DFT results

Compound; System; Method; Remark; Zero-point energy of the transition state minus that of the reactant state, with hydrogen [eV]; ZPE correction to the forward barrier (D) [eV]; Zero-point energy correction to the reverse barrier for hydrogen [eV]; ZPVE correction to the reverse reaction barrier with D [eV]; Reaction ZPE change, products minus reactants, with ¹H [eV]; Reaction-energy shift from zero-point motion for ²H [eV]
V_O near the interfaces of a HfO2/SiO2 bilayer on Si(001); 0.1 Å into the amorphous HfO2 from interface 2, the first interface of SiO2 with HfO2, total charge 0, reaction: the O vacancy + H2 → 2 H on its cations; r²SCAN; "one path at one site in one model; only H's modes are counted; not checked against measurements"; -0.070; -0.049; -0.071; -0.050; 0.001; 0.001
an O vacancy near the interface of amorphous Al2O3 on bixbyite In2O3(001); 1.1 Å into the amorphous Al2O3 from interface 2, total charge 0, reaction: the O vacancy + H2 → 2 H on its cations; r²SCAN; "one path at one site in one model; an end point may not be fully relaxed; may include a change elsewhere in the stack; more than one step, with one saddle converged; only H's modes are counted; not checked against measurements"; -0.013; -0.009; 0.007; 0.005; -0.020; -0.014
near-interface oxygen vacancy in a-Al2O3/a-InGa3Zn2O8; 1.2 Å into the amorphous Al2O3 from interface 1, total charge +1, reaction: H in the O vacancy → the vacancy + H on a nearby anion; r²SCAN; "one path at one site in one model; only H's modes are counted; not checked against measurements"; -0.097; -0.068; -0.174; -0.123; 0.078; 0.055
Si-O• centre near the interface of SiO2 on Si(001), model 2; 3.4 Å into the amorphous SiO2 from interface 2, total charge 0, reaction: O-H + H′2 → O-H′ + HH′; r²SCAN; "one path at one site in one model; only H's modes are counted; the same calculation in HSE06 missed its lab check"; -0.086; -0.061; -0.088; -0.062; 0.002; 0.001
C dangling bond (backed by three Si, a C adatom on the hollow site) near the interface of SiO2 on the polar faces of 4H-SiC (model 4); 0.5 Å into the amorphous SiO2 from interface 1, the Si face, (0001), of 4H-SiC against SiO2, total charge 0, reaction: C• + H2 → C-H + H; r²SCAN; "one path at one site in one model; the released atom ends up bonded, not free; only H's modes are counted; the same calculation in HSE06 missed its lab check"; -0.077; -0.054; -0.244; -0.172; 0.167; 0.118
regular O atom near the a-HfO2/a-InGaZnO4 interface; 3.1 Å into the amorphous HfO2 from interface 1, total charge +1, reaction: O-H → H on another O, sought towards the channel's middle; r²SCAN; "one path at one site in one model; only H's modes are counted; not checked against measurements"; -0.137; -0.097; -0.142; -0.101; 0.006; 0.004
near-interface oxygen vacancy in a-SiO2/a-InGaZnO4; 5.9 Å into the amorphous SiO2 from interface 2, total charge 0, reaction: Si-Si + H2 → Si-H + H-Si; r²SCAN; "one path at one site in one model; may include a change elsewhere in the stack; only H's modes are counted; not checked against measurements"; 0.059; 0.042; -0.109; -0.077; 0.168; 0.119
near-interface oxygen vacancy in a-HfO2/a-InGaZn4O7; 2.0 Å into the amorphous InGaZn4O7 from interface 2, total charge +1, reaction: H in the O vacancy → the vacancy + H on a nearby anion; r²SCAN; "one path at one site in one model; may include a change elsewhere in the stack; only H's modes are counted; not checked against measurements"; -0.073; -0.052; -0.178; -0.126; 0.105; 0.074
Ge DB with Ge_2O backbonding near the SiO2/Ge(001) interface; 0.6 Å into the Ge from interface 1, total charge +1, reaction: Ge-H + H in a bond of the channel → bare Ge + H2; r²SCAN; "one path at one site in one model; an end point may not be fully relaxed; the path dips below its end; only H's modes are counted, with one too many at the saddle; not checked against measurements"; -0.096; -0.068; -0.094; -0.066; -0.002; -0.001
regular O atom near the a-HfO2/a-InGa3Zn2O8 interface; 0.7 Å into the amorphous InGa3Zn2O8 from interface 1, total charge +1, reaction: O-H → H on another O, sought towards the channel's middle; r²SCAN; "one path at one site in one model; only H's modes are counted, with one too many at the saddle; not checked against measurements"; -0.101; -0.071; -0.107; -0.076; 0.006; 0.004
O vacancy in the interfacial region between an amorphous Al2O3 film and the ZnO(11-20) substrate; 0.5 Å into the amorphous Al2O3 from interface 1, total charge 0, reaction: the O vacancy + H2 → 2 H on its cations; r²SCAN; "one path at one site in one model; the products have a lower arrangement; only H's modes are counted; not checked against measurements"; -0.125; -0.088; -0.118; -0.083; -0.007; -0.005
an N dangling bond (backed by two Si) near the interface of Si3N4 on Si(001); 0.1 Å into the amorphous Si3N4 from interface 1, total charge 0, reaction: N-H → bare N + H in a nearby bond; r²SCAN; "one path at one site in one model; only H's modes are counted; not checked against measurements"; -0.167; -0.118; -0.068; -0.048; -0.100; -0.070
O vacancy near the interface of SiO2 on Si0.75Ge0.25(001) strained to Si; 0.9 Å into the Si0.75Ge0.25 from interface 1, total charge 0, reaction: Si-Si + H2 → Si-H + H-Si; r²SCAN; "one path at one site in one model; the reactants have a lower arrangement; only H's modes are counted; not checked against measurements"; -0.020; -0.014; -0.080; -0.056; 0.060; 0.042
an O vacancy near the interface of amorphous HfO2 on amorphous SiO2; 2.7 Å into the amorphous HfO2 from interface 1, total charge +2, reaction: H in the O vacancy + H on a nearby anion → the vacancy + H2; r²SCAN; "one path at one site in one model; only H's modes are counted; not checked against measurements"; -0.142; -0.100; -0.086; -0.061; -0.056; -0.039
Si0.5Ge0.5(001)/SiO2 interface with Si0.5Ge0.5 pseudomorphically strained to Si; Si dangling bond (backed by two Si and one Ge, a centre of the Pb family) near the interface, 0.9 Å into the Si0.5Ge0.5 from interface 1, total charge 0, reaction: Si• + H2 → Si-H + H; r²SCAN; "one path at one site in one model; the released atom ends up bonded, not free; the reactants have a lower arrangement; only H's modes are counted; the same calculation in HSE06 missed its lab check"; -0.134; -0.095; -0.189; -0.134; 0.055; 0.039
V_O near the interface of amorphous HfO2 deposited on monolayer MoS2; 3.1 Å into the amorphous HfO2 from interface 1, total charge +1, reaction: H in the O vacancy → the vacancy + H on a nearby anion; r²SCAN+rVV10; "one path at one site in one model; the products have a lower arrangement; only H's modes are counted; not checked against measurements"; -0.045; -0.032; -0.149; -0.106; 0.104; 0.074